First-principles data

With HSE06, we obtain for Sr4Zr3TiO12 (space group P-1, No. 2) a calculated band-gap energy (incl. SOC) of 4.24 eV. With r2SCAN, we obtain for Ca2Ni4GeSi3 (space group P-4m2, No. 115) a Ca 3d partial density of states at the Fermi level per eV per Ca atom of 0.35, a Ni 3d partial density of states at the Fermi level per eV per Ni atom of 0.50, a Ge 4s partial density of states at the Fermi level per eV per Ge atom of 0.026, a Ge 4p partial density of states at the Fermi level per eV per Ge atom of 0.31 and a Si 3p partial density of states at the Fermi level per eV per Si atom of 0.42. With r2SCAN+rVV10, we obtain for ordered SrSe0.75S0.25 (space group P2/c, No. 13) a hole effective mass at 16° from the a axis of 0.86 m_e, a hole mass 16° off the ab-plane normal of 0.88 m_e and a m*h,b of 0.89 m_e. With r2SCAN, we obtain for MnAl3 (space group P42/mnm, No. 136) an electric field gradient Vzz at Mn of 2.59 ×10²¹ V/m², an EFG asymmetry (Mn) of 0.85, a Mn quadrupolar coupling magnitude of 20.7 MHz and a highest zero-field quadrupole resonance frequency of the Mn nuclei of 5.61 MHz. With r2SCAN+rVV10, we obtain for KMgCrSe3 (space group P21/m) an electric field gradient Vzz at K of -0.56 ×10²¹ V/m², an EFG asymmetry (K) of 0.55, a K quadrupolar coupling magnitude of 0.810 MHz, a highest zero-field quadrupole resonance frequency of the K nuclei of 0.425 MHz, an electric field gradient Vzz at Mg of -1.03 ×10²¹ V/m² and an EFG asymmetry (Mg) of 0.74. With r2SCAN, we obtain for CuMn4InSe8 (space group F-43m, No. 216) an electric field gradient Vzz at Cu of 0.00 ×10²¹ V/m², an electric field gradient Vzz at In of 0.00 ×10²¹ V/m², an electric field gradient Vzz at Mn of 0.09 ×10²¹ V/m², an EFG asymmetry (Mn) of 0.00, a Mn quadrupolar coupling magnitude of 0.727 MHz and a highest zero-field quadrupole resonance frequency of the Mn nuclei of 0.218 MHz. With r2SCAN, we obtain for CuGa5O8 (space group F-43m, No. 216) a B/G of 2.91, a vl of 6.65 km s⁻¹, a transverse speed of sound of 3.23 km s⁻¹, a Debye velocity of 3.63 km s⁻¹, a TD of 496 K and a minimal lattice thermal conductivity (k_min) of 1.5 W/m·K. Calculations on Sc6NiRu5 (space group Immm) with r2SCAN yield an absorptive part ε2 of the interband dielectric function averaged from 800 to 2500 nm of 17.